Simulation summary

Crystal; Case; Method; Remark; Energy change on adsorption of the intact molecule (negative if bound) [eV]
amorphous SiO2 with 4.1 OH per nm²; "tricarbonyl(trimethylenemethane)ruthenium adsorbed on a full inhibitor layer of (dimethylamino)dimethyl(octyl)silane (bound by SiMe2(nOct)(NMe2) + H* → SiC10H23* + C2H7N; 2.8 per nm²), 1.45 nm² cell"; ωB97M-V//r²SCAN+rVV10; "not checked against measurements; one patch of a glass that a learned potential made; the slab has a lower form"; -0.86
amorphous HfO2 surface with 6.7 F atoms per nm²; tetrakis(dimethylamido)hafnium adsorbed, 1.19 nm² supercell; r²SCAN+rVV10; "not checked against measurements; one patch of a glass that a learned potential made; the slab has a lower form"; -2.92
clean W(110) surface; "MoF6 adsorbed on a full inhibitor layer of butanethiol (bound by BuSH → C4H9S* + ½ H2; 6.1 per nm²), less one molecule per cell,, 1.48 nm² supercell"; rev-vdW-DF2//r²SCAN+rVV10; "not checked against measurements; the inhibitors move aside, over an unknown barrier; the reference layer relaxed to a lower form"; -2.58
clean Cu(111) surface; "triisobutylaluminium adsorbed on a full inhibitor layer of aniline (bound by aniline → C6H6N* + ½ H2; 5.4 per nm²), 1.48 nm² supercell"; optB88-vdW//r²SCAN+rVV10; not checked against measurements; -0.94
TiN(100) (clean surface); "RuO4 adsorbed on a full inhibitor layer of butanoic acid (bound by nPrCOOH → C4H7O2* + ½ H2; 5.6 per nm²), less one molecule per cell,, 1.78 nm² supercell"; rev-vdW-DF2//r²SCAN+rVV10; not checked against measurements; -4.13
clean Ru(0001) surface; "tris(acetylacetonato)ruthenium adsorbed on a full inhibitor layer of bis(dimethylamino)dimethylsilane (bound by SiMe2(NMe2)2 → SiC6H17N2* + ½ H2; 1.9 per nm²), less one molecule per cell,, 1.57 nm² supercell"; optB88-vdW//r²SCAN+rVV10; "not checked against measurements; it binds more strongly between the inhibitors"; -1.56